Simulation summary

An O atom (bonded to 1 Ga and 3 Zn at 1.83 to 2.06 Å) in amorphous phase of In-Ga-Zn-O with 1:3:6 cation stoichiometry (defect-free quenched configuration #7) was studied in r²SCAN with semicore states (remark: such values missed their lab check; a learned potential made the glass), where its C_Q(¹⁷O) equals 2.82 MHz. An O atom (bonded to 1 In and 2 Ga; 3.24 Å from the defect) at an O vacancy holding two H (charge 0; as two H on metals; the missing O was bonded to 1 In and 2 Ga; nearest metals Ga at 2.0 Å, In at 2.0 Å, Ga at 2.4 Å, Ga at 3.0 Å and Ga at 3.2 Å) in a-InGaO (In:Ga = 1:5) was studied in HSE06 on r²SCAN geometries (remark: such values missed their lab check; a learned potential made the glass), where its C_Q(¹⁷O) equals 6.31 MHz. An O atom (bonded to 1 In and 2 Ga at 1.85 to 2.22 Å) in amorphous phase of In-Ga-Zn-O with 2:3:1 cation stoichiometry (defect-free quenched configuration #8) was studied in r²SCAN with semicore states (remark: such values missed their lab check; a learned potential made the glass), where its C_Q(¹⁷O) equals 4.54 MHz. An O atom (neighbours Ga at 1.93 Å (which has 4 O), Ga at 1.94 Å (4 O), Zn at 2.03 Å (4 O), Ga at 2.09 Å (5 O); 3.52 Å from the defect) at an O vacancy holding one H (charge +1; as H on metal; the missing O was bonded to 3 Ga; nearest metals Ga at 1.6 Å, Ga at 2.7 Å, Ga at 3.2 Å, Ga at 3.4 Å and Zn at 3.4 Å) in amorphous Ga-Zn oxide (Ga:Zn = 2:1) was studied in LAK on r²SCAN geometries (remark: such values missed their lab check; a learned potential made the glass; the sign means little, as η is near 1), where its C_Q(¹⁷O) equals -4.21 MHz and its asymmetry parameter η of the electric field gradient tensor equals 0.95. An O atom (bonded to 1 In and 3 Zn; to 2 In and 2 Zn without the defect; 3.73 Å from the defect) at an O vacancy holding one H (charge -1; as H on metal; the missing O was bonded to 3 In and 1 Zn; nearest metals In at 2.0 Å, In at 2.1 Å, Zn at 2.4 Å, Zn at 3.2 Å and Zn at 3.2 Å) in amorphous phase of In-Ga-Zn-O with 2:1:3 cation stoichiometry was studied in HSE06 on r²SCAN geometries (remark: such values missed their lab check; a learned potential made the glass; it may ionize in a larger cell; metals trap two of the electrons, and in HSE06 such forms are almost never as stable as charge +1; includes a lasting rearrangement of the glass), where its C_Q(¹⁷O) equals -1.84 MHz. An O atom (bonded to 2 In and 1 Zn; 2.78 Å from the defect) at an O vacancy (charge 0; the missing O was bonded to 2 Ga and 1 Zn; nearest metals Ga at 1.5 Å, Ga at 1.7 Å, Zn at 2.1 Å, Ga at 3.2 Å and In at 3.5 Å) in amorphous phase of In-Ga-Zn-O with 10:1:1 cation stoichiometry was studied in DFT-r2SCAN (remark: such values missed their lab check; a learned potential made the glass; it may ionize in a larger cell), where its C_Q(¹⁷O) equals 3.26 MHz and its asymmetry parameter η of the electric field gradient tensor equals 0.44. Within LAK on r²SCAN geometries, an O atom (bonded to 1 In and 2 Ga; 2.64 Å from the defect) at an O vacancy (charge +2; the missing O was bonded to 2 In, 1 Ga and 1 Zn; nearest metals Ga at 1.6 Å, Zn at 1.9 Å, In at 2.5 Å, In at 2.7 Å and In at 3.3 Å) in amorphous In-Ga-Zn oxide (In:Ga:Zn = 2:1:2) (remark: such values missed their lab check; a learned potential made the glass; includes a lasting rearrangement of the glass) is found to have a C_Q(¹⁷O) of 6.38 MHz. An O atom (bonded to 3 In and 1 Zn at 2.05 to 2.27 Å) in amorphous phase of In-Ga-Zn-O with 1:1:4 cation stoichiometry (defect-free quenched configuration #6) was studied in r²SCAN with semicore states (remark: such values missed their lab check; a learned potential made the glass), where its C_Q(¹⁷O) equals 1.93 MHz. An O atom (bonded to 1 In and 3 Zn; 3.12 Å from the defect) at an O vacancy holding two H (charge 0; as two H on metals; the missing O was bonded to 2 In and 2 Zn; nearest metals In at 2.0 Å, Zn at 2.0 Å, Zn at 2.2 Å, In at 2.7 Å and Ga at 3.3 Å) in non-crystalline InGaZnO$_4$ formed by cooling at 3 kelvin per picosecond was studied in DFT-r2SCAN (remark: such values missed their lab check; a learned potential made the glass; the sign means little, as η is near 1), where its C_Q(¹⁷O) equals -2.53 MHz and its asymmetry parameter η of the electric field gradient tensor equals 0.98. Within LAK on r²SCAN geometries, an O atom (bonded to 2 Ga and 1 Zn at 1.81 to 2.02 Å) in amorphous Ga-Zn oxide (Ga:Zn = 5:1) (defect-free, quenched sample 4) (remark: such values missed their lab check; a learned potential made the glass) is found to have a C_Q(¹⁷O) of 4.99 MHz. An O atom (bonded to 2 In and 2 Zn; 3.05 Å from the defect) at an O vacancy holding two H (charge +2; as one H on metal and a hydroxyl; the missing O was bonded to 2 In and 2 Zn; nearest metals In at 1.9 Å, Zn at 2.1 Å, Zn at 2.2 Å, In at 2.6 Å and Zn at 3.7 Å) in amorphous phase of In-Ga-Zn-O with 5:1:3 cation stoichiometry was studied in DFT-r2SCAN (remark: such values missed their lab check; a learned potential made the glass), where its C_Q(¹⁷O) equals 2.74 MHz and its asymmetry parameter η of the electric field gradient tensor equals 0.43. Within HSE06 on r²SCAN geometries, an O atom (bonded to 2 In and 2 Ga; 2.93 Å from the defect) at an O vacancy holding two H (charge +2; as one H on metal and a hydroxyl; the missing O was bonded to 2 In and 2 Ga; nearest metals Ga at 1.9 Å, In at 2.2 Å, In at 2.3 Å, Ga at 3.3 Å and Ga at 3.5 Å) in amorphous In-Ga oxide (In:Ga = 2:1) (remark: such values missed their lab check; a learned potential made the glass) is found to have a C_Q(¹⁷O) of 1.75 MHz. Within DFT-r2SCAN, an O atom (bonded to 2 In and 2 Zn; 3.73 Å from the defect) at interstitial H (charge -1; as H on metal; nearest metals Zn at 1.6 Å, Zn at 2.4 Å, Zn at 2.4 Å, Zn at 2.7 Å and Zn at 3.2 Å) in a-InZnO (In:Zn = 1:3) (remark: such values missed their lab check; a learned potential made the glass; usually not the lowest form at this charge; includes a lasting rearrangement of the glass) is found to have a C_Q(¹⁷O) of -2.41 MHz and an asymmetry parameter η of the electric field gradient tensor of 0.26. Within LAK on r²SCAN geometries, an O atom (bonded to 4 In; 2.84 Å from the defect) at interstitial H (charge -1; as H on metal; nearest metals In at 1.8 Å, In at 2.2 Å, In at 2.8 Å, Ga at 3.6 Å and In at 3.6 Å) in amorphous In-Ga-Zn oxide (In:Ga:Zn = 3:1:1) (remark: such values missed their lab check; a learned potential made the glass; the structure isn't a minimum in HSE06; usually not the lowest form at this charge; includes a lasting rearrangement of the glass) is found to have a C_Q(¹⁷O) of 1.74 MHz. Within r²SCAN with semicore states, an O atom (bonded to 1 In, 2 Ga and 1 Zn at 1.86 to 2.23 Å) in amorphous phase of In-Ga-Zn-O with 1:2:1 cation stoichiometry (defect-free quenched configuration #5) (remark: such values missed their lab check; a learned potential made the glass) is found to have a C_Q(¹⁷O) of 4.43 MHz. An O atom (bonded to 2 In and 2 Zn; 3.17 Å from the defect) at interstitial H (charge -1; as a hydroxyl; nearest metals Zn at 2.4 Å, Zn at 2.5 Å, Zn at 2.5 Å, Zn at 2.6 Å and In at 3.0 Å) in a-InZnO (In:Zn = 2:1) was studied in HSE06 on r²SCAN geometries (remark: such values missed their lab check; a learned potential made the glass; it may ionize in a larger cell; metals trap two of the electrons, and in HSE06 such forms are almost never as stable as charge +1), where its C_Q(¹⁷O) equals 2.13 MHz. Within HSE06 on r²SCAN geometries, an O atom (bonded to 1 Ga and 2 Zn; 3.52 Å from the defect) at interstitial H (charge +1; as a hydroxyl; nearest metals Zn at 2.5 Å, Zn at 2.5 Å, Zn at 2.5 Å, Zn at 2.6 Å and Zn at 2.8 Å) in amorphous phase of In-Ga-Zn-O with 5:1:6 cation stoichiometry (remark: such values missed their lab check; a learned potential made the glass; includes a lasting rearrangement of the glass) is found to have a C_Q(¹⁷O) of 5.54 MHz. An O atom (bonded to 4 In at 2.17 to 2.53 Å) in a-InGaO (In:Ga = 3:1) (defect-free quenched configuration #6) was studied in r²SCAN with semicore states (remark: such values missed their lab check; a learned potential made the glass), where its C_Q(¹⁷O) equals 3.37 MHz. An O atom (bonded to 4 In; to 3 In without the defect; 2.63 Å from the defect) at an O vacancy with one H 2.0 Å away (charge -1; as H on metal; the missing O was bonded to 3 In; the metals nearest to the vacant site are In at 1.7 Å, In at 1.7 Å, In at 2.2 Å, Ga at 3.6 Å and Ga at 3.6 Å) in amorphous phase of In-Ga-Zn-O with 3:1:2 cation stoichiometry was studied in DFT-r2SCAN (remark: such values missed their lab check; a learned potential made the glass; metals trap two of the electrons, and in HSE06 such forms are almost never as stable as charge +1), where its C_Q(¹⁷O) equals 3.36 MHz and its asymmetry parameter η of the electric field gradient tensor equals 0.66. An O atom (bonded to 1 In and 2 Ga; to 2 In and 1 Ga without the defect; 3.58 Å from the defect) at an O vacancy with one H 3.3 Å away (charge -1; as H on metal; the missing O was bonded to 1 In and 2 Ga; the metals nearest to the vacant site are In at 1.5 Å, Ga at 1.7 Å, Ga at 2.7 Å, Ga at 3.5 Å and In at 3.7 Å) in a-InGaO (In:Ga = 1:1) was studied in LAK on r²SCAN geometries (remark: such values missed their lab check; a learned potential made the glass; metals trap two of the electrons, and in HSE06 such forms are almost never as stable as charge +1), where its C_Q(¹⁷O) equals 3.77 MHz. An O atom (bonded to 1 In and 3 Zn; 3.31 Å from the defect) at interstitial H (charge +1; as a hydroxyl; nearest metals Zn at 2.2 Å, In at 2.5 Å, In at 2.7 Å, Zn at 2.8 Å and Zn at 2.9 Å) in a-InZnO (In:Zn = 1:2) was studied in LAK on r²SCAN geometries (remark: such values missed their lab check; a learned potential made the glass), where its C_Q(¹⁷O) equals -1.56 MHz. Within DFT-r2SCAN, an O atom (neighbours Zn at 1.84 Å (which has 3 O), Ga at 1.94 Å (5 O), In at 2.19 Å (6 O); 2.63 Å from the defect) at interstitial H (charge -1; as H on metal; nearest metals Zn at 1.8 Å, In at 2.0 Å, Zn at 2.0 Å, Ga at 3.1 Å and Zn at 3.6 Å) in amorphous phase of In-Ga-Zn-O with 1:3:2 cation stoichiometry (remark: such values missed their lab check; a learned potential made the glass; usually not the lowest form at this charge; includes a lasting rearrangement of the glass; the sign means little, as η is near 1) is found to have a C_Q(¹⁷O) of -4.02 MHz and an asymmetry parameter η of the electric field gradient tensor of 0.94. An O atom (bonded to 3 Ga; 3.19 Å from the defect) at an O vacancy (charge 0; the missing O was bonded to 1 In, 2 Ga and 1 Zn; nearest metals Ga at 1.5 Å, Zn at 1.8 Å, In at 2.3 Å, Ga at 2.8 Å and Zn at 3.1 Å) in amorphous phase of In-Ga-Zn-O with 1:4:1 cation stoichiometry was studied in HSE06 on r²SCAN geometries (remark: such values missed their lab check; a learned potential made the glass), where its C_Q(¹⁷O) equals 4.83 MHz. An O atom (bonded to 3 Ga; 3.64 Å from the defect) at interstitial H (charge -1; as a hydroxyl; nearest metals Zn at 2.4 Å, Zn at 2.5 Å, Ga at 2.6 Å, Zn at 2.7 Å and Ga at 3.2 Å) in a-GaZnO (Ga:Zn = 1:2) was studied in DFT-r2SCAN (remark: such values missed their lab check; a learned potential made the glass; the structure isn't a minimum in HSE06; metals trap two of the electrons, and in HSE06 such forms are almost never as stable as charge +1; includes a lasting rearrangement of the glass), where its C_Q(¹⁷O) equals 5.54 MHz and its asymmetry parameter η of the electric field gradient tensor equals 0.30. Within DFT-r2SCAN, an O atom (bonded to 1 In, 1 Ga and 1 Zn; to 2 In and 2 Zn without the defect; 3.18 Å from the defect) at an O vacancy (charge +2; the missing O was bonded to 1 In and 2 Ga; nearest metals In at 1.9 Å, Ga at 2.2 Å, Ga at 2.7 Å, Ga at 3.4 Å and Ga at 3.5 Å) in amorphous phase of In-Ga-Zn-O with 3:2:1 cation stoichiometry (remark: such values missed their lab check; a learned potential made the glass; includes a lasting rearrangement of the glass) is found to have a C_Q(¹⁷O) of 4.85 MHz and an asymmetry parameter η of the electric field gradient tensor of 0.78. Within LAK on r²SCAN geometries, an O atom (bonded to 2 In and 2 Zn at 1.95 to 2.37 Å) in amorphous In-Zn oxide (In:Zn = 1:5) (defect-free, quenched sample 4) (remark: such values missed their lab check; a learned potential made the glass) is found to have a C_Q(¹⁷O) of -2.01 MHz. Within HSE06 on r²SCAN geometries, an O atom (bonded to 4 Zn; 2.82 Å from the defect) at an O vacancy holding one H (charge +1; as H on metal; the missing O was bonded to 1 Ga and 2 Zn; nearest metals Ga at 1.7 Å, Zn at 1.9 Å, Zn at 2.1 Å, Ga at 3.2 Å and Zn at 3.2 Å) in amorphous Ga-Zn oxide (Ga:Zn = 1:5) (remark: such values missed their lab check; a learned potential made the glass) is found to have a C_Q(¹⁷O) of 3.50 MHz. An O atom (bonded to 2 In and 1 Ga; 2.78 Å from the defect) at interstitial H (charge +1; as a hydroxyl; nearest metals Ga at 2.4 Å, In at 2.8 Å, Ga at 2.8 Å, In at 3.0 Å and Ga at 3.1 Å) in amorphous In-Ga oxide (In:Ga = 1:2) was studied in HSE06 on r²SCAN geometries (remark: such values missed their lab check; a learned potential made the glass), where its C_Q(¹⁷O) equals 6.18 MHz. An O atom (bonded to 2 In, 1 Ga and 1 Zn; 2.92 Å from the defect) at interstitial H (charge -1; as H on metal; nearest metals Zn at 1.8 Å, Zn at 1.8 Å, Zn at 2.5 Å, Zn at 2.7 Å and In at 3.0 Å) in amorphous phase of In-Ga-Zn-O with 1:1:2 cation stoichiometry was studied in LAK on r²SCAN geometries (remark: such values missed their lab check; a learned potential made the glass; usually not the lowest form at this charge), where its C_Q(¹⁷O) equals 2.67 MHz. Within LAK on r²SCAN geometries, an O atom (bonded to 3 In and 1 Zn; to 3 In without the defect; 3.69 Å from the defect) at interstitial H (charge -1; as a hydroxyl; nearest metals Zn at 2.3 Å, Zn at 2.6 Å, In at 2.7 Å, In at 2.7 Å and In at 3.0 Å) in a-InZnO (In:Zn = 5:1) (remark: such values missed their lab check; a learned potential made the glass; it may ionize in a larger cell; metals trap two of the electrons, and in HSE06 such forms are almost never as stable as charge +1; includes a lasting rearrangement of the glass) is found to have a C_Q(¹⁷O) of 3.95 MHz. An O atom (bonded to 2 Ga and 1 Zn; 2.68 Å from the defect) at interstitial H (charge -1; as H on metal; nearest metals Ga at 1.6 Å, Zn at 2.1 Å, Ga at 2.9 Å, Zn at 3.0 Å and Zn at 3.3 Å) in a-GaZnO (Ga:Zn = 1:1) was studied in DFT-r2SCAN (remark: such values missed their lab check; a learned potential made the glass; usually not the lowest form at this charge), where its C_Q(¹⁷O) equals 6.34 MHz and its asymmetry parameter η of the electric field gradient tensor equals 0.46.